Computed values

crystal & space group & case & functional & Si Bader charge (one atom, 4.2 Å from the defect center) [e] \\
\hline
alpha-quartz SiO2 & P3221 & Mg on Si's site next to interstitial Cu, charge -1 & r²SCAN & 3.26 \\